4H-SiC (P63mc), Ir on C's site, 4H polytype, quasi-cubic (k) C site, charge +1, no free-carrier scattering, 1e20 defects/cm³
functional: r²SCAN + T-matrix and Boltzmann transport
remark: this method missed its lab check on dopants that give free carriers; the defect's scattering is probably a little low
lattice thermal conductivity perpendicular to the c axis at room temperature: 140 W/(m K)
lattice thermal conductivity along the c axis at room temperature: 123 W/(m K)

cubic InP (F-43m, No. 216), substitutional Sn impurity at the P site (Sn_P), 1E20 defects/cc, defect charge -1, free-carrier scattering off
functional: HSE06 (partly with r²SCAN force constants) + T-matrix and Boltzmann transport
remark: the same calculation in r2SCAN missed its lab check on dopants that give free carriers; the defect's scattering is probably a little low
phonon thermal conductivity at room temperature with mean free paths limited to 20 nm by boundary scattering: 3.85 W/(m K)
phonon thermal conductivity at room temperature with mean free paths limited to 100 nm by boundary scattering: 8.59 W/(m K)
phonon thermal conductivity at room temperature with mean free paths limited to 1000 nm by boundary scattering: 17.2 W/(m K)

diamond cubic Si, substitutional Mo (Mo_Si), charge-neutral, N↑ − N↓ = 2
functional: HSE06 (partly with r²SCAN force constants) + T-matrix and Boltzmann transport
remark: the same calculation in r2SCAN missed its lab check; leaves out scattering by the defect's spin or reorientation; from a small supercell, whose images affect the defect strongly
phononic thermal conductivity at room temperature with 1 × 10¹⁷ defects per cubic centimeter: 173 W/(m K)
κ_L at room temperature with 1 × 10¹⁸ defects/cm³: 166 W/(m K)
phononic thermal conductivity at room temperature with 1 × 10¹⁹ defects per cubic centimetre: 137 W/(m K)
phonon thermal conductivity at room temperature and a defect density of 1 × 10²⁰ cm⁻³: 74.1 W/(m K)

zinc-blende InAs (F-43m), Zn on In's site, charge -1, no free-carrier scattering
functional: r²SCAN + T-matrix and Boltzmann transport
remark: this method missed its lab check on dopants that give free carriers; the defect's scattering is probably a little low; the change in the bonds probably reaches beyond the atoms calculated; the host's gap nearly or wholly closes in this functional
phononic thermal conductivity at room temperature with 1 × 10¹⁷ defects per cubic centimeter: 24.2 W/(m K)
κ_L at room temperature with 1 × 10¹⁸ defects/cm³: 24.1 W/(m K)
phononic thermal conductivity at room temperature with 1 × 10¹⁹ defects per cubic centimetre: 23.7 W/(m K)
phonon thermal conductivity at room temperature and a defect density of 1 × 10²⁰ cm⁻³: 20.4 W/(m K)
κ_L at room temperature with 1 × 10²¹ defects/cm³: 12.1 W/(m K)

zincite (ZnO), substitutional P impurity at the O site (P_O), 1E20 defects/cc, defect charge -1, free-carrier scattering off
functional: r²SCAN + T-matrix and Boltzmann transport
remark: this method missed its lab check on dopants that give free carriers; the defect's scattering is probably a little low; the change in the bonds probably reaches beyond the atoms calculated
lattice thermal conductivity perpendicular to the c axis at room temperature: 32.5 W/(m K)
lattice thermal conductivity along the c axis at room temperature: 36.5 W/(m K)

β-Si3N4 (P63/m, No. 176), substitutional Sn impurity at the Si site (Sn_Si), Sn shifted off its lattice site (interstitial-like, adjacent vacancy), net defect charge -2, no phonon scattering by carriers, direction-averaged
functional: PBEsol (partly with r²SCAN force constants) + T-matrix and Boltzmann transport
remark: the same calculation in r2SCAN missed its lab check on dopants that give free carriers; the defect's scattering is probably a little low; this method makes the pure crystal's conductivity far too high
phononic thermal conductivity at room temperature with 1 × 10¹⁷ defects per cubic centimeter: 162 W/(m K)
κ_L at room temperature with 1 × 10¹⁸ defects/cm³: 156 W/(m K)
phononic thermal conductivity at room temperature with 1 × 10¹⁹ defects per cubic centimetre: 123 W/(m K)
phonon thermal conductivity at room temperature and a defect density of 1 × 10²⁰ cm⁻³: 53.3 W/(m K)

alpha-Ga2O3 (R-3c), C on O's site, charge +4, C relaxed off the site, like an interstitial beside a vacancy, no free-carrier scattering, 1e20 defects/cm³, averaged over directions
functional: HSE06 (partly with r²SCAN force constants) + T-matrix and Boltzmann transport
remark: the same calculation in r2SCAN missed its lab check on dopants that give free carriers; the defect's scattering is probably a little low
phonon thermal conductivity at room temperature with mean free paths limited to 20 nm by boundary scattering: 4.19 W/(m K)
phonon thermal conductivity at room temperature with mean free paths limited to 100 nm by boundary scattering: 5.47 W/(m K)
phonon thermal conductivity at room temperature with mean free paths limited to 1000 nm by boundary scattering: 7.36 W/(m K)

cubic MgO (Fm-3m, No. 225), substitutional K impurity at the Mg site (K_Mg), 1E20 defects/cc, defect charge -1, free-carrier scattering off
functional: PBEsol (partly with r²SCAN force constants) + T-matrix and Boltzmann transport
remark: the same calculation in r2SCAN missed its lab check on dopants that give free carriers; the defect's scattering is probably a little low
phonon thermal conductivity at room temperature with mean free paths limited to 20 nm by boundary scattering: 16.7 W/(m K)
phonon thermal conductivity at room temperature with mean free paths limited to 100 nm by boundary scattering: 26.1 W/(m K)
phonon thermal conductivity at room temperature with mean free paths limited to 1000 nm by boundary scattering: 34.9 W/(m K)

alpha-Al2O3, substitutional Pb impurity at the Al site (Pb_Al), charge state +1, free-carrier scattering neglected, directionally averaged
functional: r²SCAN + T-matrix and Boltzmann transport
remark: this method missed its lab check on dopants that give free carriers; the defect's scattering is probably a little low; may not be converged in the phonon mesh
phononic thermal conductivity at room temperature with 1 × 10¹⁷ defects per cubic centimeter: 39.5 W/(m K)
κ_L at room temperature with 1 × 10¹⁸ defects/cm³: 39.0 W/(m K)
phononic thermal conductivity at room temperature with 1 × 10¹⁹ defects per cubic centimetre: 36.0 W/(m K)
phonon thermal conductivity at room temperature and a defect density of 1 × 10²⁰ cm⁻³: 25.8 W/(m K)
κ_L at room temperature with 1 × 10²¹ defects/cm³: 10.3 W/(m K)

zinc-blende GeSi, substitutional O impurity at the Ge site (O_Ge), ordered model, charge state 0, off-center O after relaxation, akin to a vacancy–interstitial complex, defect density 1e20 cm^-3
functional: HSE06 (partly with r²SCAN force constants) + T-matrix and Boltzmann transport
remark: the same calculation in r2SCAN missed its lab check; from a small supercell, whose images affect the defect strongly; the real, disordered material conducts heat much less well
phonon thermal conductivity at room temperature with the defect's mass mismatch but unchanged force constants: 89.6 W/(m K)
lattice thermal conductivity κ_L at room temperature including only the force-constant perturbation of the defect: 33.2 W/(m K)

rutile SnO2 (P42/mnm, No. 136), substitutional Mg impurity at the Sn site (Mg_Sn), charge state -2, free-carrier scattering neglected, defect concentration 1 × 10²⁰ cm⁻³, directionally averaged
functional: PBEsol (partly with r²SCAN force constants) + T-matrix and Boltzmann transport
remark: the same calculation in r2SCAN missed its lab check on dopants that give free carriers; the defect's scattering is probably a little low
phonon thermal conductivity at room temperature with mean free paths limited to 20 nm by boundary scattering: 9.35 W/(m K)
phonon thermal conductivity at room temperature with mean free paths limited to 100 nm by boundary scattering: 16.5 W/(m K)
phonon thermal conductivity at room temperature with mean free paths limited to 1000 nm by boundary scattering: 24.8 W/(m K)

cubic AlAs, substitutional H impurity at the As site (H_As), charge state +2, off-center H, free-carrier scattering neglected
functional: r²SCAN + T-matrix and Boltzmann transport
remark: this method missed its lab check on dopants that give free carriers; the defect's scattering is probably a little low
phononic thermal conductivity at room temperature with 1 × 10¹⁷ defects per cubic centimeter: 99.9 W/(m K)
κ_L at room temperature with 1 × 10¹⁸ defects/cm³: 94.5 W/(m K)
phononic thermal conductivity at room temperature with 1 × 10¹⁹ defects per cubic centimetre: 66.2 W/(m K)
phonon thermal conductivity at room temperature and a defect density of 1 × 10²⁰ cm⁻³: 25.9 W/(m K)
κ_L at room temperature with 1 × 10²¹ defects/cm³: 8.40 W/(m K)

wurtzite GaN (P63mc), interstitial Zn, charge +2, no free-carrier scattering, 1e20 defects/cm³
functional: r²SCAN + T-matrix and Boltzmann transport
remark: this method missed its lab check on dopants that give free carriers; the defect's scattering is probably a little low
lattice thermal conductivity perpendicular to the c axis at room temperature: 101 W/(m K)
lattice thermal conductivity along the c axis at room temperature: 96.5 W/(m K)

cubic diamond (C), substitutional Sc (Sc_C), defects of charge -1, ignoring scattering from mobile carriers
functional: HSE06 (partly with r²SCAN force constants) + T-matrix and Boltzmann transport
remark: the same calculation in r2SCAN missed its lab check on dopants that give free carriers; may not be converged in the phonon mesh; rough, as it's largely extrapolated to long waves; from a small supercell, whose images affect the defect strongly
κ_L at room temperature with 1 × 10²¹ defects/cm³: 120 W/(m K)

diamond-cubic Ge, substitutional Bi (Bi_Ge), 1E20 defects/cc, defect charge +1, free-carrier scattering off
functional: PBEsol (partly with r²SCAN force constants) + T-matrix and Boltzmann transport
remark: the same calculation in r2SCAN missed its lab check on dopants that give free carriers; the host's gap nearly or wholly closes in this functional
phonon thermal conductivity at room temperature with mean free paths limited to 20 nm by boundary scattering: 5.94 W/(m K)
phonon thermal conductivity at room temperature with mean free paths limited to 100 nm by boundary scattering: 11.0 W/(m K)
phonon thermal conductivity at room temperature with mean free paths limited to 1000 nm by boundary scattering: 17.7 W/(m K)

rhombohedral ZnInGaO4 (R3m, No. 160), substitutional Cr impurity at the Ga site (Cr_Ga), ordered structure, charge state +1, 2 unpaired electrons, phonon-carrier scattering neglected, defect concentration 1×10²⁰ cm⁻³, directionally averaged
functional: PBEsol (partly with r²SCAN force constants) + T-matrix and Boltzmann transport
remark: the same calculation in r2SCAN missed its lab check on dopants that give free carriers; leaves out scattering by the defect's spin or reorientation; the real, disordered material conducts heat much less well
phonon thermal conductivity at room temperature with the defect's mass mismatch but unchanged force constants: 23.1 W/(m K)

wurtzite InN (P63mc), interstitial H, charge +1, no free-carrier scattering, 1e20 defects/cm³
functional: PBEsol (partly with r²SCAN force constants) + T-matrix and Boltzmann transport
remark: the same calculation in r2SCAN missed its lab check on dopants that give free carriers; the defect's scattering is probably a little low; from a small supercell, whose images affect the defect strongly; the host's gap nearly or wholly closes in this functional; rough, as an atom is too loosely held to be harmonic
lattice thermal conductivity perpendicular to the c axis at room temperature: 57.3 W/(m K)
lattice thermal conductivity along the c axis at room temperature: 65.3 W/(m K)

wurtzite AlN (P63mc, No. 186), substitutional vanadium impurity at the Al site, neutral charge state, spin moment 2 μ_B, orientationally averaged
functional: r²SCAN + T-matrix and Boltzmann transport
remark: this method missed its lab check; leaves out scattering by the defect's spin or reorientation
phononic thermal conductivity at room temperature with 1 × 10¹⁷ defects per cubic centimeter: 344 W/(m K)
κ_L at room temperature with 1 × 10¹⁸ defects/cm³: 339 W/(m K)
phononic thermal conductivity at room temperature with 1 × 10¹⁹ defects per cubic centimetre: 302 W/(m K)
phonon thermal conductivity at room temperature and a defect density of 1 × 10²⁰ cm⁻³: 192 W/(m K)
κ_L at room temperature with 1 × 10²¹ defects/cm³: 79.1 W/(m K)

c-BN, substitutional Hf impurity at the B site (Hf_B), defects of charge +1, ignoring scattering from mobile carriers
functional: HSE06 (partly with r²SCAN force constants) + T-matrix and Boltzmann transport
remark: the same calculation in r2SCAN missed its lab check on dopants that give free carriers; the defect's scattering is probably a little low; from a small supercell, whose images affect the defect strongly
phononic thermal conductivity at room temperature with 1 × 10¹⁷ defects per cubic centimeter: 899 W/(m K)
κ_L at room temperature with 1 × 10¹⁸ defects/cm³: 857 W/(m K)
phononic thermal conductivity at room temperature with 1 × 10¹⁹ defects per cubic centimetre: 663 W/(m K)
phonon thermal conductivity at room temperature and a defect density of 1 × 10²⁰ cm⁻³: 267 W/(m K)
κ_L at room temperature with 1 × 10²¹ defects/cm³: 54.1 W/(m K)

rutile GeO2 (P42/mnm, No. 136), substitutional Sb impurity at the Ge site (Sb_Ge), 1E20 defects/cc, defect charge +1, free-carrier scattering off
functional: PBEsol (partly with r²SCAN force constants) + T-matrix and Boltzmann transport
remark: the same calculation in r2SCAN missed its lab check on dopants that give free carriers; the defect's scattering is probably a little low
lattice thermal conductivity perpendicular to the c axis at room temperature: 33.7 W/(m K)
lattice thermal conductivity along the c axis at room temperature: 55.1 W/(m K)